{"formula": "TiZrO4", "sg": "C2/m", "case": "uniaxial strain ∥ [001]: +1.5%", "xc": "GGA-PBEsol", "E_onset (α = 10 μm⁻¹) [eV]": 3.466, "reflectance (589 nm) [%]": 17.93, "real part of the complex refractive index at 589 nm": 2.469, "Im(ñ) at 589 nm": 0.000, "real part of the complex refractive index at 193 nm": 1.977, "Im(ñ) at 193 nm": 1.165, "lab value": "TiZrO4 (Pbcn): refractive index 2.2 (film, at 500 nm)"}